* wurtzite AlN (P6_3mc, hexagonal), substitutional S on the N site neighboring substitutional Ti on the Al site, ground-state structure at each charge state q: DD-r2SCAN (remark: not checked against measurements) transition level ε(+/0) measured from the VBM 4.50 eV, pressure coefficient of the (+1/0) charge transition level with respect to the valence band edge 10 meV/GPa, d[E_C − ε(+1/0)]/dP 34 meV/GPa